{"formula": "baddeleyite (ZrO2)", "case": "pair made of Ta incorporated on the Zr sublattice and La incorporated on the Zr sublattice, charge -1, spin 1/2, about C1 symmetry, nucleus: Zr with 7 O at 2.05 to 2.27 Å, 3.41 Å from the atom with the most spin", "xc": "r²SCAN on HSE06 geometries", "remark": "not checked against measurements", "C_Q(⁹¹Zr) [MHz]": -23.2}